Computed values

aqueous [Fe(C2H7NO)(OH)(H2O)2]⁺, distorted trigonal bipyramidal, quintet, ligand bound by 1 alcohol OH and 1 amine N, protonated at coordinated alcohol O; ligand, in any protonation state: ethanolamine
functional: B3LYP-D4/C-PCM with no outer waters
bond length from Fe to the ligand's amine N: 2.153 Å
bond length from Fe to the ligand's alcohol OH: 2.254 Å
bond length from Fe to hydroxide: 1.909 Å
shortest bond length from Fe to water: 2.125 Å
longest bond length from Fe to water: 2.205 Å